{"formula": "La6PtZn5", "sg": "C2/m", "case": "neutral Zn interstitial, 36-atom cell", "xc": "r2SCAN+D3(BJ)", "electronic DOS in a window of about ±0.4 eV centered on the Fermi energy [states/eV per atom]": 0.765}
{"formula": "HfPdZn4", "sg": "P4/mmm", "xc": "hybrid DFT (HSE06)", "theoretical E_gap [eV]": 0.00}
{"formula": "K3Ta2FeO9", "sg": "P-3m1", "case": "neutral potassium-site vacancy (site 2 of 2), 30-atom host supercell", "xc": "r2SCAN+rVV10", "total spin magnetic moment of the cell [μ_B]": 7, "largest local magnetic moment (spin contribution) [μ_B]": 2.329}
{"formula": "In3GaSe3S", "sg": "P1", "xc": "r2SCAN+D3(BJ)", "mean atomic volume [Å³ per atom]": 27.5}
{"formula": "KPuCO5", "sg": "P63/mmc", "case": "neutral K vacancy, 48-atom cell", "xc": "DFT (r2SCAN)", "total spin magnetic moment of the cell [μ_B]": 17, "largest local magnetic moment (spin contribution) [μ_B]": 3.117}
{"formula": "YSc2ZrSb2", "sg": "I4mm", "case": "(100) surface, 8.3 Å film", "xc": "HSE12s", "theoretical E_gap [eV]": 0.00}
{"formula": "RhCu8", "sg": "I4/mmm", "xc": "HSEsol", "electronic DOS in a window of about ±0.4 eV centered on the Fermi energy [states/eV per atom]": 0.282}
{"formula": "RuO2", "sg": "P42/mnm", "case": "substitutional rhodium impurity at the ruthenium site, 1 of 8 replaced", "xc": "DFT (r2SCAN)", "electronic DOS in a window of about ±0.4 eV centered on the Fermi energy [states/eV per atom]": 0.541}
{"formula": "Ba3La6Co2Cu", "sg": "P-31m", "xc": "DFT-PBEsol", "E_form [eV/atom]": 0.00}
{"formula": "Rb2NaMnH6", "sg": "P-3m1", "case": "neutral manganese-site vacancy, 60-atom host supercell", "xc": "hybrid DFT (HSE06)", "remark": "doubtful: differences from other cells or methods may come from unequal k-meshes, smearings or other settings", "largest local magnetic moment (spin contribution) [μ_B]": 2.677}
{"formula": "GaAl3Sb4", "sg": "I-42m", "case": "Sn substituting for Sb, 1 in 20", "xc": "hybrid DFT (HSE06)", "remark": "doubtful: it includes the strain energy of another functional's geometry", "energy of substitution [eV]": 1.40}
{"formula": "La4NP2Bi", "sg": "Cmcm", "case": "neutral lanthanum-site vacancy (next to 2 N), 32-site supercell, all Δμ = 0 relative to the elemental phases", "xc": "DFT-PBEsol", "remark": "doubtful: it relaxed to a cell whose proportions differ from the given one's by over 8%", "defect formation enthalpy ΔH_f [eV]": 5.92}